Calculated properties

Calculations on a two-dimensional (2D) nanosheet of ordered ZrS1.25Se0.25Te0.5 in Pm (1L) with HSE06+D3(BJ) (remark: doubtful: this k-mesh is coarse for a metal) yield an ionization potential of 5.5 eV.

Calculations on a sheet of ZrBrCl in R3m (3 layers) with rVV10 (remark: doubtful) yield an ionization potential of 4.3 eV.

With HSE06 hybrid DFT, we obtain for a film, in (100) orientation, of MgBiS2Br (around 13 Å in thickness, indices relative to the ordered structure's axes) an ionization potential of 5.6 eV.

Calculations on the (110) face of TlTaF6 in Fm-3m (film 10.0 angstroms in thickness) with HISS yield an ionization potential of 9.2 eV.

Calculations on the (001) face of NaHF2 (sodium hydrogen fluoride) in Pnnm (film 6.9 angstroms in thickness) with SCAN yield an ionization potential of 8.7 eV.

Calculations on a two-dimensional (2D) nanosheet of ordered In0.5Ga0.5Se0.75Te0.25 in Pm (2 layers thick) with PBEsol+D3(BJ) (remark: doubtful) yield an ionization potential of 5.3 eV.

Calculations on the (010) face of Ag2GeS3 in Imm2 (film 11.6 angstroms in thickness) with BEEF-vdW yield an ionization potential of 5.5 eV.

With DFT (PBEsol), we obtain for a two-dimensional (2D) nanosheet of YI3 (yttrium triiodide) an ionization potential of 5.8 eV.

Calculations on the (110) face of CsAuTe2Se in C2/c (film 11.6 angstroms in thickness) with EV93 yield an ionization potential of 3.6 eV.

Calculations on a film, in (100) orientation, of Ba2OHI (around 12 Å in thickness, indices relative to the ordered structure's axes) with HSE06 hybrid DFT yield an ionization potential of 5.2 eV.

With HSE06+D3, we obtain for a two-dimensional (2D) nanosheet of BiSeI (bismuth selenide iodide) in P2_1/m (2 layers thick) an ionization potential of 6.5 eV. Experiment gives BiSeI (Pnma) an ionisation energy of 6.3 eV (approximate, BiOI contamination on sample surface).

With DFT-LDA, we obtain for the (010) face of GaAl2B2N5 in Imm2 (film 14.3 angstroms in thickness) an ionization potential of 4.6 eV.

With DFT (PBEsol), we obtain for a film, in (100) orientation, of Mg3Hf2TiN6 (roughly 13 angstroms thick, using the ordered phase's crystallographic axes, outermost magnesium atoms replaced by zinc) an ionization potential of 4.2 eV.

With DFT-LDA, we obtain for a two-dimensional (2D) nanosheet of ZrSnSe4 in P2_1/m (1L) an ionization potential of 6.0 eV.

With GAM, we obtain for the (110) face of Rb2CdZn2O4 in C2/m (film 13.1 angstroms in thickness) an ionization potential of 3.9 eV.

Calculations on the (110) face of Ga3PAs2 in Cmc2_1 (film 11.6 angstroms in thickness) with HSE12 yield an ionization potential of 5.7 eV.